Relaxed structures from a DFT study of Mn on Ga's site in GaAlAs2 (P-4m2)

They can include metastable forms and reference structures, such as a clean host or a free molecule. Learned potentials proposed many of the starting structures, and made any amorphous part.

A periodic cell (Al12As24Ga11Mn, charge +4), relaxed in r2SCAN:
48
Lattice="-4.0142 -8.0284 -5.6691 4.0142 -8.0284 5.6691 -8.0284 4.0142 5.6691" pbc="T T T"
Al -6.026 -6.059 -2.861
As -6.025 -4.045 -1.457
As -2.028 -12.011 -1.418
As -6.015 -8.023 -1.407
As -2.016 -8.011 -1.394
As -2.015 -4.011 -1.408
Ga -4.014 -12.025 -0.002
Ga -4.024 -8.047 0.001
Ga -8.006 -4.039 0.001
Ga -4.031 -4.033 -0.014
As 0.033 -14.132 1.315
As -0.029 -1.85 1.31
As 0.002 -10.026 1.447
As -8.029 -6.041 1.42
As -4.006 -6.024 1.437
As 0.012 -6.019 1.444
As -8.017 -2.02 1.39
As -4.026 -2.02 1.417
As -4.027 -10.047 1.458
Al -6.051 -10.03 2.82
Al -2.007 -10.043 2.837
Al -10.016 -5.996 2.818
Al -6.014 -6.037 2.818
Al -1.995 -6.021 2.832
Al -10.008 -2.022 2.816
Al -6.039 -2.023 2.83
Al -2.038 -1.997 2.832
As -1.986 -8.031 4.234
As -1.981 -3.997 4.234
As -6.023 -0.001 4.25
As -5.999 -8.044 4.256
As -6.015 -4.02 4.254
As -6.183 -12.061 4.362
As 2.115 -8.036 4.387
Ga -8.018 -7.991 5.624
Ga -3.991 -4.007 5.623
Ga -8.015 -0.032 5.643
Ga -4.019 -0.019 5.639
Ga -3.991 -8.027 5.657
Ga -0.054 -8.017 5.721
Mn 3.994 -8.005 5.667
Ga -8.004 -4.024 5.661
As -4.012 -6.001 7.057
As -0.01 -5.992 7.105
As -4.021 -2.013 7.076
Al -2.033 -6.051 8.476
Al -5.988 -6.038 8.475
Al -5.986 -1.972 8.501

A periodic cell (Al12As24Ga11Mn, charge +4, atomic moments summing to 2.5 μB), relaxed in r2SCAN:
48
Lattice="-4.0142 -8.0284 -5.6691 4.0142 -8.0284 5.6691 -8.0284 4.0142 5.6691" pbc="T T T"
Mn -4.014 -8.02 -5.657
Al -6.047 -6.037 -2.844
As -2.018 -12.015 -1.412
As -6.008 -8.026 -1.405
As -2.002 -8.031 -1.401
As -6.035 -4.03 -1.424
As -2.018 -4.039 -1.42
Ga -3.998 -8.039 -0.014
Ga -8.023 -4.015 0.011
Ga -4.021 -4.03 -0.031
As -0.005 -14.042 1.412
As 0.012 -10.033 1.449
As -8.028 -6.028 1.42
As -4.006 -6.011 1.439
As -8.034 -2 1.414
As -4.025 -2.024 1.416
As -0.022 -2.017 1.395
As -4.008 -10.033 1.453
As 0.016 -6.034 1.451
Al -6.035 -10.011 2.818
Al -1.992 -10.037 2.836
Al -10.026 -6.003 2.81
Al -6.014 -6.026 2.815
Al -1.996 -6.025 2.826
Al -10.017 -2.035 2.817
Al -6.027 -2.018 2.806
Al -2.04 -1.991 2.816
As -2.007 -3.986 4.25
As -6.024 -0.011 4.241
As -6.045 -12.029 4.254
As -6.012 -8.015 4.253
As -1.993 -8.025 4.257
As 2.024 -8.04 4.274
As -6.032 -4.006 4.253
Ga -8.015 -7.997 5.63
Ga -4.022 -4.025 5.626
Ga -0.007 -4.004 5.649
Ga -8.022 -0.043 5.629
Ga -4.015 -0.011 5.632
Ga -3.999 -8.017 5.65
Ga -0.016 -8.025 5.706
Ga -8.016 -4.026 5.667
As -4.014 -6.012 7.085
As -0.015 -5.999 7.102
As -4.012 -2 7.082
Al -5.994 -6.058 8.49
Al -2.033 -6.035 8.495
Al -5.987 -1.986 8.5

A periodic cell (Al12As24Ga11Mn, charge +2, atomic moments summing to 2.5 μB), relaxed in r2SCAN:
48
Lattice="-4.0142 -8.0284 -5.6691 4.0142 -8.0284 5.6691 -8.0284 4.0142 5.6691" pbc="T T T"
Mn -4.015 -8.027 -5.624
Al -6.049 -6.033 -2.828
As -2.017 -12.035 -1.409
As -6.004 -8.036 -1.425
As -2.009 -8.034 -1.42
As -6.038 -4.017 -1.424
As -2.027 -4.018 -1.432
Ga -4.028 -12.021 -0.001
Ga -4.009 -8.028 0.006
Ga -8.028 -4.026 0.032
Ga -4.027 -4.029 -0.004
As -0.02 -14.026 1.401
As -4.019 -10.036 1.436
As 0.007 -10.02 1.44
As -8.025 -6.039 1.42
As -4.006 -6.022 1.419
As 0.013 -6.033 1.434
As -8.029 -1.999 1.414
As -4.013 -2.018 1.415
As 0.007 -2.043 1.382
Al -6.041 -10.015 2.826
Al -2.007 -10.039 2.836
Al -10.027 -6.015 2.826
Al -6.008 -6.021 2.826
Al -2 -6.012 2.829
Al -10.027 -2.026 2.821
Al -6.02 -2.021 2.821
Al -2.014 -2.003 2.821
As -6.007 -8.026 4.245
As -1.99 -8.025 4.236
As -6.019 -4.017 4.234
As -2.003 -4.006 4.236
As -6.012 -0.009 4.234
As -6.066 -12.044 4.271
As 2.035 -8.015 4.275
Ga -8.02 -7.989 5.629
Ga -8.015 -4.012 5.646
Ga -4.014 -4.009 5.648
Ga -8.028 -0.053 5.614
Ga -3.997 -8.024 5.66
Ga -0.017 -8.027 5.71
Ga -4.006 -0.005 5.651
As -4.013 -6.014 7.072
As -0.015 -5.997 7.095
As -4.01 -2.01 7.073
Al -5.994 -6.039 8.492
Al -2.036 -6.041 8.495
Al -5.994 -1.973 8.491

A periodic cell (Al12As24Ga11Mn, atomic moments summing to 3.7 μB), relaxed in r2SCAN:
48
Lattice="-4.0142 -8.0284 -5.6691 4.0142 -8.0284 5.6691 -8.0284 4.0142 5.6691" pbc="T T T"
Mn -4.011 -8.027 -5.663
Al -6.031 -6.014 -2.819
As -2.01 -12.067 -1.432
As -6.03 -8.027 -1.414
As -2.003 -8.025 -1.421
As -6.009 -4 -1.417
As -2.01 -3.987 -1.425
Ga -4.013 -8.024 -0.006
Ga -8.024 -4.013 -0.018
Ga -4.008 -4.002 0.005
As -4.007 -10.037 1.401
As -0.003 -10.048 1.407
As -8.029 -6.018 1.421
As -4.016 -6.02 1.416
As -0.008 -6.008 1.405
As -8.026 -2.007 1.421
As -4.014 -1.994 1.421
As -0.001 -14.049 1.472
As 0.002 -2.004 1.473
Al -6.005 -10.059 2.815
Al -2.008 -10.039 2.822
Al -10.024 -6.029 2.848
Al -6.024 -6.025 2.828
Al -2.01 -6.022 2.826
Al 1.995 -6.041 2.816
Al -10.022 -1.996 2.845
Al -6.02 -2.003 2.829
Al -2.016 -2.011 2.851
As -6.006 -12.045 4.24
As -6.021 -8.045 4.229
As -2.019 -8.032 4.233
As 1.993 -8.029 4.239
As -6.019 -4.016 4.239
As -2.013 -4.028 4.249
As -6.016 0.01 4.238
Ga -8.028 -8.06 5.644
Ga -0.003 -8.029 5.64
Ga -8.026 0.033 5.647
Ga -4.02 -8.037 5.657
Ga -8.026 -4.012 5.653
Ga -4.015 -4.02 5.67
Ga 0.003 -4.022 5.661
Ga -4.019 -0.001 5.677
As -4.012 -6.032 7.084
As 0.006 -6.029 7.08
As -4.015 -2.015 7.09
Al -6.026 -6.004 8.483
Al -1.992 -6.007 8.487

A periodic cell (Al12As24Ga11Mn, charge -2, atomic moments summing to 3.9 μB), relaxed in r2SCAN:
48
Lattice="-4.0142 -8.0284 -5.6691 4.0142 -8.0284 5.6691 -8.0284 4.0142 5.6691" pbc="T T T"
Al -2.037 -10.058 -2.833
Al -5.986 -6.013 -2.837
Al -2.034 -5.994 -2.829
As -1.99 -12.066 -1.434
As -6.019 -8.026 -1.422
As -2.01 -8.025 -1.443
As -5.996 -3.999 -1.429
As -1.977 -3.992 -1.428
Ga -8.022 -8.028 0.008
Ga -4.005 -8.023 -0.005
Ga -0.027 -8.03 0
Ga -8.026 -4.001 -0.035
Ga -3.983 -3.999 0
Ga 0.006 -12.08 0.051
Ga 0.02 -3.977 0.052
As 0.003 -14.083 1.437
As -4.005 -10.031 1.394
As -0.012 -10.029 1.396
As -8.041 -6.01 1.416
As -4.023 -6.019 1.417
As -0.02 -6.032 1.395
As -8.04 -2.011 1.427
As -4.012 -2.002 1.432
As -0.003 -1.975 1.436
Al -5.998 -10.048 2.824
Al -2.004 -10.022 2.826
Al 1.98 -10.018 2.829
Al 1.974 -6.05 2.83
Al -6.036 -6.033 2.833
Al -2.011 -6.039 2.831
Al -6.025 -1.993 2.835
Al -1.978 -2.01 2.835
As -5.989 -12.041 4.203
As -6.029 -8.038 4.234
As 1.973 -8.036 4.214
As -6.035 -4.015 4.24
As -2.017 -4.027 4.239
As -6.016 0.008 4.242
As -2.024 -8.032 4.253
Ga -4.029 -8.031 5.676
Ga 0.011 -8.036 5.656
Ga -4.02 -4.025 5.675
Ga 0.015 -4.028 5.659
As -4.019 -6.024 7.098
As 0.019 -6.035 7.08
As -4.021 -2.015 7.093
Al -1.978 -6.011 8.497
Mn -4.01 -4.014 11.301

A periodic cell (Al12As24Ga11Mn, charge -1, atomic moments summing to 4.4 μB), relaxed in r2SCAN:
48
Lattice="-4.0142 -8.0284 -5.6691 4.0142 -8.0284 5.6691 -8.0284 4.0142 5.6691" pbc="T T T"
Al -2.022 -10.061 -2.835
Al -5.999 -5.998 -2.836
Al -2.021 -5.99 -2.832
As -2 -12.062 -1.424
As -6.02 -8.027 -1.437
As -2.003 -8.025 -1.449
As -6.009 -4 -1.416
As -1.991 -3.995 -1.416
Ga -0.006 -12.049 0.019
Ga -4.005 -8.024 -0.02
Ga -0.011 -8.03 -0.011
Mn -12.038 -4.013 0.003
Ga -8.027 -4.006 -0.02
Ga -3.998 -4 0
Ga 0.004 -4.008 0.024
As 0.006 -14.012 1.446
As -4.006 -10.03 1.396
As -0.006 -10.029 1.407
As -8.033 -6.018 1.416
As -4.016 -6.021 1.413
As -0.009 -6.032 1.407
As -8.033 -2.007 1.426
As -4.008 -1.997 1.422
As 0.001 -2.043 1.449
Al -6 -10.054 2.826
Al -2.008 -10.034 2.826
Al 1.989 -10.02 2.832
Al -6.026 -6.026 2.829
Al -2.01 -6.027 2.831
Al 1.987 -6.045 2.832
Al -6.018 -2.001 2.83
Al -1.99 -2.027 2.837
As -5.986 -12.043 4.215
As -6.033 -8.035 4.235
As -2.028 -8.032 4.241
As 1.98 -8.034 4.218
As -6.024 -4.015 4.239
As -6.023 0.003 4.243
As -2.022 -4.029 4.253
Ga 0.004 -8.029 5.638
Ga -4.031 -8.032 5.667
Ga -4.022 -4.023 5.682
Ga 0.004 -4.026 5.661
Ga -4.011 -0.001 5.664
As -4.016 -6.031 7.097
As 0.015 -6.033 7.081
As -4.016 -2.008 7.093
Al -1.983 -6.008 8.499

A periodic cell (Al12As24Ga11Mn, charge +1, atomic moments summing to 3.1 μB), relaxed in r2SCAN with forces of up to 0.14 eV/Å left:
48
Lattice="-4.0142 -8.0284 -5.6691 4.0142 -8.0284 5.6691 -8.0284 4.0142 5.6691" pbc="T T T"
Al -6.04 -6.037 -2.856
As -5.984 -4.019 -1.45
As -2.03 -12.033 -1.426
As -6.017 -8.036 -1.432
As -2.016 -8.035 -1.432
As -2.004 -4.021 -1.448
Ga -8.011 -8.041 0.011
Ga -4.017 -8.032 -0.003
Ga -7.958 -4.027 -0.005
Ga -3.998 -4.023 -0.018
As -0.006 -14.039 1.385
As -4.027 -10.039 1.429
As -0.008 -10.016 1.44
As -8 -6.03 1.419
As -4.009 -6.023 1.407
As 0.001 -6.037 1.426
As -8.004 -2.012 1.416
As -4.022 -2.012 1.397
As 0.006 -2.03 1.38
Al -2.022 -10.028 2.834
Al 2.008 -10.02 2.845
Al -10.02 -6.013 2.804
Al -6.001 -6.019 2.831
Al -2.014 -6.016 2.823
Al 2.006 -6.018 2.843
Al -10.021 -2.028 2.801
Al -6.005 -2.023 2.829
Al -2.019 -1.999 2.806
Al -6.024 -10.034 2.862
As -2.05 -8.018 4.24
As -6.014 -4.02 4.246
As -2.007 -4.009 4.227
As -5.994 -0.018 4.243
As -5.991 -12.044 4.324
As -6.016 -8.018 4.257
As 1.97 -8.015 4.319
Ga -8.037 -7.984 5.629
Ga -8.027 -4.016 5.641
Ga -8.015 -0.044 5.617
Ga -4.024 -8.017 5.691
Ga -0.073 -8.025 5.668
Ga -4.007 -4.006 5.665
Ga -0.02 -4.002 5.667
As -4.014 -6 7.107
As -0.029 -6.008 7.091
As -4.009 -2.022 7.111
Al -2.019 -6.021 8.529
Mn -4.015 -4.017 11.328

A periodic cell (Al24As48Ga23Mn, atomic moments summing to 3.8 μB), relaxed in r2SCAN:
96
Lattice="8.0284 0 -11.3381 4.0142 12.0426 -5.6691 8.0284 4.0142 11.3381" pbc="T T T"
Al 10.056 10.063 -14.197
As 10.05 8.039 -12.777
As 14.051 12.043 -12.767
As 10.044 12.058 -12.764
Ga 12.049 8.03 -11.341
Ga 12.048 12.044 -11.34
As 8.023 2.019 -9.897
As 8.031 6.033 -9.924
As 12.043 6.022 -9.921
As 8.043 10.032 -9.936
As 12.051 10.039 -9.918
As 16.055 14.048 -9.925
Al 6.027 2.035 -8.502
Al 10.016 2.02 -8.501
Al 6.023 6.018 -8.508
Al 10.035 6.018 -8.509
Al 10.039 10.034 -8.51
Al 14.059 10.035 -8.506
Al 14.052 14.047 -8.509
As 6.006 4.02 -7.072
As 10.04 4.022 -7.082
As 6.025 8.02 -7.095
As 10.031 8.03 -7.101
As 14.049 8.028 -7.095
As 6.054 11.992 -7.102
As 10.047 12.041 -7.092
As 14.057 12.042 -7.09
Ga 8.026 4.019 -5.67
Ga 12.043 4.019 -5.666
Ga 4.02 8.024 -5.672
Ga 8.028 8.032 -5.677
Ga 12.035 8.033 -5.685
Ga 8.037 12.034 -5.669
Ga 12.052 12.045 -5.67
Ga 16.068 12.044 -5.674
As 12.029 6.038 -4.264
As 12.049 10.037 -4.254
As 16.073 14.061 -4.264
As 4.002 1.992 -4.237
As 8.025 2.012 -4.248
As 4.011 6.013 -4.238
As 8.025 6.03 -4.248
As 4.069 10.014 -4.249
As 8.044 10.031 -4.243
As 16.06 10.035 -4.249
As 12.043 14.055 -4.247
Al 14.062 14.051 -2.85
Al 6.018 2.007 -2.833
Al 6.024 6.021 -2.833
Al 10.032 6.025 -2.841
Al 14.02 6.015 -2.848
Al 6.042 10.021 -2.82
Al 10.048 10.031 -2.836
Al 14.051 10.031 -2.84
Al 18.06 10.032 -2.834
Al 10.029 14.045 -2.842
As 14.033 4.02 -1.455
As 1.987 4.004 -1.411
As 6.014 4.015 -1.418
As 10.022 4.017 -1.432
As 6.041 8.019 -1.404
As 10.041 8.028 -1.421
As 14.046 8.023 -1.428
As 10.035 12.04 -1.426
As 14.05 12.043 -1.433
Ga 4.003 4.009 -0.004
Ga 8.026 4.016 -0.004
Ga 12.042 4.027 -0.03
Mn 16.051 4.03 -0.012
Ga 8.046 8.027 0.012
Ga 12.044 8.028 -0.001
Ga 16.033 8.029 0.012
Ga 8.025 12.047 -0.01
Ga 12.042 12.042 -0.008
Ga 16.059 12.049 -0.02
Ga 16.054 16.052 -0.012
As 4.003 2.006 1.421
As 8.035 6.021 1.426
As 12.05 6.024 1.417
As 8.038 10.046 1.422
As 12.046 10.039 1.419
As 12.046 14.049 1.415
Al 6.022 6.019 2.83
Al 10.046 6.019 2.831
Al 10.041 10.041 2.836
Al 14.064 14.034 2.811
Al 10.029 14.066 2.824
As 6.019 4.013 4.242
As 10.036 4.012 4.239
As 10.032 8.029 4.247
As 10.045 12.051 4.246
Ga 8.027 4.012 5.661
Ga 8.023 8.024 5.668
Ga 12.026 8.029 5.679
As 8.014 6.017 7.09
Al 10.009 6.006 8.516

A periodic cell (Al24As48Ga23Mn, charge -1, atomic moments summing to 4.4 μB), relaxed in r2SCAN:
96
Lattice="8.0284 0 -11.3381 4.0142 12.0426 -5.6691 8.0284 4.0142 11.3381" pbc="T T T"
Al 10.06 10.014 -14.174
As 10.026 8.016 -12.751
As 10.037 12.042 -12.773
As 14.041 12.038 -12.778
Ga 12.04 12.044 -11.351
Ga 8.028 4.02 -11.309
Ga 8.029 8.033 -11.335
Ga 12.04 8.028 -11.34
Ga 8.041 12.043 -11.343
As 8.031 2.05 -9.891
As 8.026 6.043 -9.911
As 12.043 6.023 -9.914
As 8.036 10.038 -9.928
As 12.047 10.041 -9.918
As 16.051 14.041 -9.929
Al 6.045 2.025 -8.506
Al 10.014 2.026 -8.503
Al 6.024 6.031 -8.497
Al 10.033 6.024 -8.502
Al 10.037 10.04 -8.51
Al 14.056 10.037 -8.507
Al 6.043 10.059 -8.501
As 6.011 4.025 -7.085
As 10.048 4.026 -7.075
As 6.014 8.04 -7.09
As 10.028 8.036 -7.095
As 14.051 8.031 -7.09
As 6.057 12.046 -7.112
As 10.059 12.045 -7.09
As 14.065 12.043 -7.088
Ga 4.016 4.018 -5.667
Ga 8.025 4.017 -5.674
Ga 12.046 4.024 -5.657
Ga 8.018 8.04 -5.672
Ga 12.034 8.036 -5.679
Ga 8.029 12.046 -5.696
Ga 12.057 12.048 -5.671
Ga 16.076 12.049 -5.666
Ga 4.02 8.031 -5.637
As 4.024 2.015 -4.262
As 8.029 2.01 -4.251
As 12.035 6.044 -4.252
As 4.01 6.009 -4.241
As 8.025 6.029 -4.249
As 4.015 10.008 -4.225
As 8.021 10.047 -4.246
As 12.046 10.041 -4.247
As 16.059 10.039 -4.245
As 12.044 14.055 -4.241
As 16.068 14.06 -4.246
Al 2.031 1.985 -2.834
Al 6.023 2.005 -2.839
Al 10.036 2.006 -2.839
Al 2.009 6.009 -2.826
Al 6.018 6.016 -2.833
Al 10.03 6.023 -2.835
Al 14.033 6.004 -2.83
Al 5.999 10.01 -2.838
Al 10.03 10.032 -2.841
Al 14.052 10.027 -2.829
Al 14.061 14.048 -2.839
As 1.997 4.003 -1.419
As 6.008 4.011 -1.418
As 10.011 4.014 -1.424
As 14.009 4.014 -1.448
As 6.033 8.016 -1.405
As 10.039 8.03 -1.415
As 14.058 8.024 -1.417
As 10.035 12.039 -1.422
As 14.048 12.042 -1.421
Ga 3.999 4.006 0.002
Ga 8.014 4.013 -0.003
Ga 12.038 4.015 -0.03
Mn 16.053 4.025 -0.002
Ga 8.034 8.021 0.011
Ga 12.052 8.022 0.004
Ga 8.012 12.043 -0.019
Ga 12.042 12.049 0.007
As 4.007 2.004 1.426
As 8.032 6.017 1.433
As 12.052 6.016 1.424
As 8.035 10.042 1.42
As 12.044 10.038 1.425
As 12.046 14.055 1.434
Al 6.014 2.005 2.833
Al 6.02 6.018 2.839
Al 10.048 6.015 2.835
Al 10.039 10.042 2.841
Al 10.018 14.066 2.835
As 10.035 8.027 4.248
As 6.026 4.012 4.254
As 10.04 4.011 4.251
As 10.05 12.049 4.251
Ga 8.035 4.016 5.679
Ga 8.03 8.021 5.677
As 8.031 6.023 7.105

A periodic cell (Al12As24Ga11Mn, charge +2, net moment 2 μB), relaxed in HSE06 with forces of up to 0.14 eV/Å left:
48
Lattice="-4.0142 -8.0284 -5.6691 4.0142 -8.0284 5.6691 -8.0284 4.0142 5.6691" pbc="T T T"
Mn -4.011 -8.028 -5.621
Al -6.053 -6.026 -2.819
As -2.014 -12.036 -1.403
As -6.012 -8.037 -1.428
As -2.013 -8.037 -1.42
As -6.032 -4.008 -1.418
As -2.027 -4.02 -1.427
Ga -4.027 -12.026 0.003
Ga -4.015 -8.025 0
Ga -8.019 -4.026 0.043
Ga -4.023 -4.028 0.006
As -0.021 -13.989 1.423
As -4.018 -10.034 1.429
As -8.018 -6.044 1.422
As -4.008 -6.027 1.418
As 0.004 -6.038 1.432
As 0.003 -2.074 1.415
As -8.026 -1.998 1.421
As -4.014 -2.012 1.416
As 0.005 -10.012 1.45
Al -6.037 -10.003 2.819
Al -2.014 -10.039 2.834
Al -10.018 -6.021 2.828
Al -6.006 -6.014 2.824
Al -2.005 -6.012 2.827
Al -10.024 -2.027 2.825
Al -6.017 -2.029 2.82
Al -2.024 -2.013 2.832
As -6.025 -12.046 4.238
As -6.004 -8.016 4.241
As -1.996 -8.025 4.229
As 2 -8.011 4.243
As -6.02 -4.019 4.239
As -2 -4.017 4.243
As -6.013 -0.02 4.228
Ga -8.013 -7.973 5.629
Ga -8.018 -4.015 5.643
Ga -4.014 -4.004 5.649
Ga -8.025 -0.055 5.613
Ga -3.998 -8.032 5.659
Ga -0.026 -8.025 5.71
Ga -4.011 -0.004 5.65
As -4.011 -6.015 7.061
As -0.012 -5.998 7.1
As -4.008 -2.006 7.073
Al -2.039 -6.056 8.487
Al -5.989 -6.049 8.484
Al -5.998 -1.96 8.478

A periodic cell (Al12As24Ga11Mn, net moment 4 μB), relaxed in HSE06:
48
Lattice="-4.0142 -8.0284 -5.6691 4.0142 -8.0284 5.6691 -8.0284 4.0142 5.6691" pbc="T T T"
Al -6.036 -6.008 -2.817
As -2.012 -12.074 -1.43
As -6.029 -8.026 -1.418
As -2.001 -8.024 -1.43
As -6.006 -3.998 -1.411
As -1.999 -3.981 -1.42
Mn -0.001 -16.053 0.001
Ga -4.01 -8.017 -0.012
Ga -8.025 -4.013 -0.021
Ga -4.002 -4.004 0.004
As -0.004 -10.053 1.401
As -4.004 -10.026 1.396
As -8.029 -6.017 1.421
As -4.018 -6.017 1.418
As -0.011 -6.009 1.404
As -8.027 -2.006 1.418
As -4.013 -1.998 1.422
As 0.002 -14.022 1.498
As 0.002 -2.026 1.494
Al -6 -10.06 2.813
Al -2.008 -10.04 2.821
Al -6.025 -6.026 2.83
Al -2.013 -6.022 2.828
Al -6.021 -2.001 2.828
Al -10.021 -6.035 2.852
Al -10.015 -1.988 2.85
Al -2.018 -2.017 2.856
As -5.989 -12.042 4.225
As -6.023 -8.047 4.229
As -2.03 -8.034 4.233
As 1.973 -8.03 4.219
As -6.021 -4.014 4.237
As -6.013 0.013 4.236
As -2.016 -4.031 4.256
Ga -8.03 -8.062 5.641
Ga -0.008 -8.039 5.628
Ga -4.025 -8.03 5.662
Ga -8.027 -4.013 5.653
Ga -4.02 -4.022 5.674
Ga 0.002 -4.021 5.667
Ga -8.019 0.033 5.651
Ga -4.017 -0.002 5.679
As -4.011 -6.029 7.094
As 0.009 -6.042 7.069
As -4.013 -2.016 7.092
Al -6.031 -6.005 8.48
Al -1.983 -6.004 8.485
Al -6.036 -2.028 8.48

A periodic cell (Al12As24Ga11Mn, charge -1, net moment 5 μB), relaxed in HSE06:
48
Lattice="-4.0142 -8.0284 -5.6691 4.0142 -8.0284 5.6691 -8.0284 4.0142 5.6691" pbc="T T T"
Al -2.021 -10.065 -2.829
Al -6.001 -5.994 -2.836
Al -2.018 -5.983 -2.824
As -2.001 -8.024 -1.452
As -1.999 -12.068 -1.424
As -6.02 -8.025 -1.442
As -6.011 -4 -1.41
As -1.983 -3.987 -1.413
Ga -0.011 -12.059 0.021
Ga -4.004 -8.019 -0.025
Ga -0.009 -8.026 -0.01
Mn -12.037 -4.014 0.004
Ga -8.029 -4.005 -0.017
Ga -3.995 -4 -0.003
Ga 0.008 -4.001 0.025
As -4.003 -10.022 1.394
As -0.01 -10.033 1.393
As -8.035 -6.019 1.417
As -4.015 -6.018 1.413
As -0.012 -6.026 1.402
As -8.037 -2.004 1.425
As -4.007 -2.001 1.425
As 0.01 -14.006 1.464
As 0.004 -2.053 1.464
Al -5.996 -10.052 2.824
Al -2.005 -10.036 2.826
Al 1.979 -10.02 2.826
Al -6.026 -6.029 2.829
Al -2.01 -6.026 2.833
Al 1.984 -6.046 2.827
Al -6.021 -1.999 2.829
Al -1.989 -2.031 2.841
As -5.972 -12.042 4.203
As -6.038 -8.037 4.237
As -2.036 -8.034 4.242
As 1.969 -8.036 4.204
As -6.023 -4.015 4.235
As -6.02 0.007 4.24
As -2.026 -4.029 4.26
Ga 0.002 -8.039 5.628
Ga -4.036 -8.027 5.67
Ga -4.026 -4.026 5.687
Ga 0.005 -4.025 5.666
Ga -4.009 -0.003 5.665
As -4.018 -6.031 7.107
As 0.019 -6.045 7.07
As -4.015 -2.009 7.095
Al -1.976 -6.006 8.494

A periodic cell (Al12As24Ga11Mn, charge +4), relaxed in HSE06:
48
Lattice="-4.0142 -8.0284 -5.6691 4.0142 -8.0284 5.6691 -8.0284 4.0142 5.6691" pbc="T T T"
Al -6.045 -6.059 -2.858
As -2.026 -11.993 -1.414
As -6.016 -8.032 -1.406
As -2.009 -8.024 -1.395
As -6.034 -4.052 -1.438
As -2.029 -4.045 -1.442
Ga -4.011 -8.054 -0.012
Ga -8.017 -4.03 0.004
Ga -4.024 -4.039 -0.038
Mn -0.001 -0.003 -0.001
As -0.021 -14.146 1.311
As -0.009 -1.921 1.298
As -8.027 -6.033 1.422
As -8.036 -2.017 1.4
As -4.025 -2.03 1.412
As -4.014 -10.037 1.482
As 0.02 -10.027 1.469
As -4.003 -6.018 1.453
As 0.024 -6.019 1.461
Al -6.049 -10.026 2.847
Al -1.988 -10.041 2.845
Al -10.025 -5.984 2.8
Al -6.015 -6.029 2.818
Al -1.987 -6.023 2.828
Al -10.028 -2.047 2.787
Al -6.032 -2.022 2.803
Al -2.031 -1.98 2.792
As -1.995 -3.971 4.24
As -6.019 -0.02 4.232
As -6.14 -12.046 4.346
As -5.999 -8.021 4.255
As -1.982 -8.027 4.253
As -6.034 -4.007 4.254
As 2.117 -8.012 4.377
Ga -8.008 -7.985 5.622
Ga -4.015 -4.008 5.612
Ga -8.026 -0.053 5.604
Ga -4.021 -0.021 5.629
Ga -3.987 -8.016 5.652
Ga -0.028 -8.007 5.726
Ga -8.014 -4.02 5.676
Ga -0.009 -3.994 5.654
As -4.013 -5.999 7.079
As -0.026 -5.983 7.122
As -4.01 -2.002 7.097
Al -5.979 -6.035 8.507
Al -2.05 -6.04 8.506
Al -5.979 -1.975 8.515

A periodic cell (Al12As24Ga11Mn, charge -2, net moment 4 μB), relaxed in HSE06:
48
Lattice="-4.0142 -8.0284 -5.6691 4.0142 -8.0284 5.6691 -8.0284 4.0142 5.6691" pbc="T T T"
Al -2.034 -10.062 -2.825
Al -5.993 -6.012 -2.837
Al -2.027 -5.985 -2.82
As -1.987 -12.071 -1.43
As -6.015 -8.024 -1.429
As -2.017 -8.023 -1.448
As -6.005 -3.999 -1.426
As -1.969 -3.983 -1.417
Ga 0.013 -12.071 0.039
Ga -8.007 -8.029 0.02
Ga -4.008 -8.016 0
Ga -0.029 -8.027 -0.009
Ga -8.03 -4.004 -0.029
Ga -3.985 -3.998 -0.002
As -4.003 -10.028 1.39
As -0.015 -10.027 1.386
As -8.046 -6.006 1.42
As -4.021 -6.012 1.415
As -0.021 -6.034 1.395
As -8.044 -2.019 1.428
As -4.01 -2.004 1.429
As 0.007 -14.043 1.456
As -0.003 -2.015 1.454
Al -5.997 -10.04 2.816
Al -2.004 -10.02 2.825
Al 1.974 -10.019 2.823
Al -6.033 -6.04 2.828
Al -2.013 -6.043 2.834
Al 1.973 -6.05 2.826
Al -6.024 -1.987 2.831
Al -1.984 -2.011 2.84
As -5.974 -12.04 4.184
As -6.019 -8.04 4.24
As 1.954 -8.038 4.201
As -6.04 -4.015 4.226
As -2.024 -4.03 4.243
As -6 0.011 4.245
As -2.028 -8.036 4.254
Ga -4.021 -8.029 5.691
Ga 0.005 -8.042 5.655
Ga -4.032 -4.025 5.672
Ga 0.014 -4.029 5.661
Ga -7.995 0.024 5.713
As -4.023 -6.016 7.102
As 0.019 -6.042 7.071
As -4.024 -2.021 7.094
Al -1.976 -6.016 8.489
Mn -4.011 -4.014 11.315

A periodic cell (Al12As24Ga11Mn, charge +1, net moment 3 μB), relaxed in HSE06 with forces of up to 0.11 eV/Å left:
48
Lattice="-4.0142 -8.0284 -5.6691 4.0142 -8.0284 5.6691 -8.0284 4.0142 5.6691" pbc="T T T"
Al -6.044 -6.036 -2.852
As -2.03 -12.046 -1.424
As -6.02 -8.038 -1.434
As -2.01 -8.033 -1.432
As -5.977 -4.02 -1.445
As -2.002 -4.011 -1.446
Ga -8.016 -8.037 0.008
Ga -4.016 -8.028 -0.011
Ga -7.955 -4.028 0
Ga -3.991 -4.025 -0.011
As 0 -14.003 1.418
As -4.024 -10.03 1.427
As -0.008 -10.018 1.434
As -8.007 -6.032 1.424
As -4.01 -6.027 1.41
As -0.001 -6.031 1.424
As 0.012 -2.067 1.41
As -8.008 -2.011 1.417
As -4.018 -2.012 1.4
Al -2.02 -10.031 2.834
Al 2.004 -10.019 2.838
Al -10.02 -6.019 2.819
Al -6.004 -6.02 2.832
Al -2.015 -6.014 2.825
Al 2.003 -6.021 2.834
Al -10.015 -2.02 2.813
Al -6.007 -2.021 2.827
Al -2.018 -2.003 2.812
Al -6.022 -10.035 2.856
As -2.057 -8.019 4.238
As -6.011 -4.019 4.244
As -2.014 -4.01 4.235
As -5.996 -0.014 4.236
As -5.955 -12.043 4.299
As -6.02 -8.022 4.252
As 1.942 -8.016 4.289
Ga -8.039 -7.986 5.627
Ga -8.023 -4.013 5.642
Ga -8.015 -0.04 5.614
Ga -4.031 -8.021 5.688
Ga -0.074 -8.03 5.66
Ga -4.011 -4.007 5.674
Ga -0.021 -3.997 5.669
As -4.015 -6.008 7.107
As -0.025 -6.011 7.084
As -4.008 -2.015 7.109
Al -2.016 -6.019 8.522
Mn -4.018 -4.018 11.323
